Compound; System; Method; Remark; O 1s XPS peak position on a binding-energy scale zeroed at the adsorbate-free surface's vacuum level and calibrated with one measured line [eV]; O 1s chemical shift referenced to the substrate's own O 1s line [eV]
bare bixbyite In2O3(111); "surface O atom (bonded to H and 3 In; 0.1 Å above the adsorbate-free surface's top heavy atom) beside reacted acetic acid (split into C2H3O2 (on In) and H (on O)), coverage 0.56 per nm²"; HSE06 ΔSCF on r2SCAN+rVV10 geometries; other products may be lower; 537.09; 2.19